Computed values

The Y_Zr–Y_Zr pair in monoclinic ZrO2 in #14 (charge -1, spin 1/2, about C1 symmetry, nucleus: Zr with 7 O at 2.06 to 2.24 Å, 2.12 Å from the atom with the most spin) was studied in r2SCAN on HSE06 geometries (remark: this charge is never the stable one; the isotropic part is numerically unsure by about 3 MHz; the isotropic part lacks core polarization; in a test radical the isotropic part was over 25% off the all-electron value), where its ⁹¹Zr isotropic hyperfine coupling constant equals 11.2 MHz.